Computed values

With optB88-vdW//rev-vdW-DF2, we obtain for the SiI₃OCH₃* → SiI₂OCH₃* + I* elementary reaction on Si-terminated ZrSi₂ ((021) facet, axes c < a < b) (remark: the same calculation in rev-vdW-DF2 missed its lab check) an activation energy from the adsorbed reactant of 0.04 eV and an apparent activation energy relative to the gas-phase reactant of -0.94 eV.